[r2SCAN] Zn4TiGe2SiN8 in P2, #3: theoretical density = 5.49 g cm⁻³, formation energy ΔEcp relative to the most competing phases = 21 meV/atom, atomisation energy per atom = 4.47 eV per atom
[HSEsol] Fe24TeS47 in Pm, #6: theoretical density = 5.19 g cm⁻³, formation energy ΔEcp relative to the most competing phases = 25 meV/atom
[r2SCAN] VGe2 in I4/mmm: theoretical density = 7.50 g cm⁻³, formation energy ΔEcp relative to the most competing phases = 144 meV/atom, atomisation energy per atom = 4.22 eV per atom, DOS(EF) = 0.40 per eV per atom
[r2SCAN] Sc9Hf4Al7C16 in R3m: theoretical density = 5.61 g cm⁻³, formation energy ΔEcp relative to the most competing phases = 34 meV/atom, atomisation energy per atom = 6.47 eV per atom, DOS(EF) = 0.11 per eV per atom